DFT results

BiGaO3 (bismuth gallium oxide) (space group R3c)
functional: r2SCAN
elastic shear modulus: 39 GPa
Young modulus: 105 GPa

TiF4 (titanium fluoride) (space group P63/m)
functional: r²SCAN+U+rVV10
elastic shear modulus: 18.7 GPa
Young modulus: 44.5 GPa

Th3As4 (thorium arsenide) (space group I-43d)
functional: r²SCAN+rVV10
elastic shear modulus: 58 GPa
Young modulus: 146 GPa

B2O3 (space group Cc)
functional: r2SCAN
elastic shear modulus: 168 GPa
Young modulus: 390 GPa
measured: B2O3 (amorphous): Young's modulus 17.4 GPa (293 K); B2O3 (amorphous, glass): shear modulus 6.7 GPa (ultrasonic)